First-principles data

formula  symmetry  functional  volume [Å^3/atom]
Lu2O2Te  P-3m1  DFT (r2SCAN)  18